Simulation summary

crystal  space group  case  functional  remark  result
one Ag atom filling a single Ni vacancy 0.7 Å beneath the Si-terminated (111) facet of NiSi2  -  structural relaxation displaces silver from the site  rev-vdW-DF2  -  height of Ag above the clean surface's top atoms 1.25 Å; displacement of Ag from the lattice site 1.97 Å; distance from Ag to the nearest Si 2.54 Å; Bader charge of Ag -0.10 e; largest displacement of a host atom 0.13 Å
a-HfO2 on a-Al2O3  -  Hf atom (bonded to 7 O at 2.05 to 2.37 Å; 2.9 Å from the defect's centre; 3.1 Å into the amorphous HfO2 from the interface) at an O vacancy (charge +1; spin moment 1 μB; 1.7 Å into the amorphous HfO2 from the interface) in a stack  PBEsol ΔSCF on HSE06 geometries  atoms' shifts narrowly missed their lab check; one small model of the interface; includes a wider rearrangement of the stack; the carrier is trapped on other atoms nearby; includes a move of the unpaired electrons, which photoemission may not show; the frozen core made Hf's shifts 21% too large in test molecules  final-state (screening) part of the Hf 4f shift (relative to the mean line inside the amorphous HfO2 without the defect) -0.23 eV
SnF4(001) surface  -  top Sn atom (originally bonded to 6 F) carrying 4 acac (the surface has 4 F fewer), lateral cell area of 1.65 nm²  r²SCAN+rVV10  a state is an ion pair, not a neutral adsorbed molecule; a state may be metastable; crowded by its periodic images  Bader charge of the Sn atom 2.69 e; total Bader charge of the ligands -2.22 e; outward displacement of the Sn atom 4.34 Å; number of the Sn atom's remaining bonds to the surface 0.0
interstitial S inside the layer of free-standing monolayer GaS  -  -  rev-vdW-DF2  its spin or shape changed in this method; not checked against measurements  formation energy when neutral (from α-S) 0.29 eV; formation energy when neutral (Ga-rich) 1.57 eV; formation energy when neutral (S-rich) 0.29 eV
gaseous Ta(OMe)  -  name: methoxotantalum  r²SCAN-D4//ωB97X-D3(BJ)  not checked against measurements; a ground state's spin is unsure  adiabatic ionization energy 6.22 eV
cubic Ni3Si  Pm-3m, cubic  vacancy on the Si sublattice  DFT (r2SCAN)  this method missed its lab check on diffusion in compounds; uses lower magnetic states in which it wasn't relaxed  migration barrier 2.30 eV; activation energy of diffusion, formation plus migration (stoichiometric crystal at 300 °C) 4.33 eV
bare W(110)  -  surface W atom (bonded to H and 10 W; level with the adsorbate-free surface's top heavy atom; one of 2 alike) beside intact adsorbed HfCp(NMe2)3, coverage 0.88 per nm²  r²SCAN+rVV10  -  bond length W-H 2.17 Å; shortest bond length W-W 2.66 Å; longest bond length W-W 3.20 Å
cubic YCu  Pm-3m, cubic  structure optimized with r2SCAN  PBEsol + Boltzmann transport with a constant mean free path  not checked against measurements  transverse orbital magnetoresistance Δρ/ρ (averaged over three axes, with field times mean free path at 100 T nm) 0.29 %; transverse orbital magnetoresistance Δρ/ρ (averaged over three axes, with field times mean free path at 1000 T nm) 16 %; longitudinal orbital magnetoresistance Δρ/ρ (averaged over three axes, with field times mean free path at 100 T nm) 0.047 %; longitudinal orbital magnetoresistance Δρ/ρ (averaged over three axes, with field times mean free path at 1000 T nm) 1.7 %
gas-phase reaction Ni(CO)3(NCMe) → Ni(CO)2(NCMe) + CO  -  NCMe: acetonitrile  r²SCAN-D4//PBE0-D3(BJ)  this method missed its lab check  bond dissociation enthalpy at 298 K 126.3 kJ/mol
gas-phase dissociation Al(vinyl)Cl2 → AlCl2 + C2H3  -  -  r²SCAN-D4//ωB97X-D3(BJ)  not checked against measurements  bond dissociation energy at 0 K 3.62 eV
cubic TiN  Fm-3m, cubic  Ni dopant on a N site, chemical potentials bounded by the elemental phases or spontaneous vacancy formation, competing compounds not considered  DFT (r2SCAN)  not checked against measurements  solution energy (Ti-rich, Ni from bulk Ni) 2.60 eV; solution energy (N-rich, Ni from bulk Ni) 4.82 eV
an extra Zn atom in amorphous TaN  -  relaxed from the largest voids, mean over sites  PBEsol on r²SCAN geometries  the same calculation in r2SCAN missed its lab check; a learned potential made the glass; the glass settled further at some sites; single hops understate the barrier to diffusion  barrier of the easiest single hop 1.32 eV; solution energy at the easiest hop's saddle (against bulk Zn) 2.32 eV